DFT-HSE06 run on cubic BAs, P(i), net charge -1 e (remark: from a small supercell, whose images affect the defect strongly) finished: distance from P to As (the 2nd nearest As) = 2.59 Å, stretching force constant between P and As (the 2nd nearest As) = 3.8 eV/Å², distance from P to As (the 3rd nearest As) = 2.65 Å, stretching force constant between P and As (the 3rd nearest As) = 4.0 eV/Å²